First-principles data

compound, space group, system, functional, remark, result
α-B, -, "S substitutional (7-fold site), 8.33% S doping", r²SCAN+SOC, -, total magnetic moment per cell 0.999 Bohr magnetons; largest on-site spin moment 0.388 Bohr magnetons; largest single-atom μ_orb (magnitude) 0.000 Bohr magnetons
rhombohedral lanthanum yttrium scandium selenide La₃Y₃ScSe₈, No. 166, "neutral Sc antisite on the La site, 30-atom supercell", DFT (PBEsol), -, density of electronic states g(E) within roughly 0.4 eV on either side of the Fermi level 0.522 states/eV per atom
hexagonal gold gallium antimonide Au₂Ga₂Sb, No. 194, "(0001) surface, d_slab = 19.2 Å", HISS+SOC, -, computed electronic band gap 0.00 eV
tetragonal intermetallic Hf₅Fe₄Ga, No. 123, -, PET-OMat-S (machine-learned potential), without LO-TO splitting, highest phonon wavenumber at q = 0 (without LO–TO splitting) 228 cm^-1
Hg4ZnSeTe4, I-4, -, HSE06 hybrid DFT, -, computed largest eigenvalue gap in the neighborhood of the Fermi level 0.282 eV; computed HOMO-LUMO gap 0.282 eV
CaRhAsF, P4/nmm, "(100) surface, 10.0 Å film", HISS, -, computed electronic band gap 0.00 eV
orthorhombic cobalt germanide Co₅Ge, No. 65, -, r2SCAN meta-GGA, -, density of electronic states g(E) within roughly 0.4 eV on either side of the Fermi level 0.699 states/eV per atom; spin polarization near the Fermi level -54.13 %; largest on-site spin moment 1.812 Bohr magnetons
tetragonal intermetallic Pt₃Ag₅, No. 123, "neutral Pt vacancy defect (next to 4 Ag and 8 Pt), supercell of 32 atoms, under platinum-rich conditions", DFT (PBEsol), doubtful, E_form 1.05 eV
tetragonal intermetallic MgAuZn₂, No. 119, "(100) surface, d_slab = 6.1 Å", r2SCAN meta-GGA, doubtful, work function Φ 4.09 eV
Ti5Ge3, P63/mcm, "Li substituting for Ge, 8.33% Li", HSE06 hybrid DFT, -, density of electronic states g(E) within roughly 0.4 eV on either side of the Fermi level 0.443 states/eV per atom
cubic intermetallic YZrZn₂, No. 225, "(110) surface, d_slab = 4.8 Å", HSE06 hybrid DFT, doubtful: it includes the strain energy of another functional's geometry, E_surf 1.17 J m⁻²
monoclinic LuSbI₆, No. 5, "Se-on-I substitution (site 3 of 3), 1-in-24 replacement", MACE-MPA-0 (machine-learned potential), doubtful: it includes the strain energy of another functional's geometry, ΔE_sub 0.85 eV
triclinic ordered MnAsSe₂.₅S₁.₅, No. 1, -, HSE06 hybrid DFT, -, largest on-site spin moment 3.466 Bohr magnetons
monoclinic TaMoS₃Te, No. 10, "nanosheet, 2-layer-thick film", r²SCAN+rVV10, -, mean NN distance 2.472 Å; thickness between the outermost atoms 10.11 Å; mean interlayer distance 6.841 Å
hexagonal ordered Mg₀.₅Zn₀.₅S₀.₅Se₀.₅, No. 186, "neutral Mg vacancy defect, 32-atom supercell, referenced to the pure elements", r2SCAN meta-GGA, -, E_form 5.97 eV
hexagonal sodium oxide NaO, No. 194, "(112̄0) surface, d_slab = 3.7 Å", HISS, -, computed electronic band gap 3.17 eV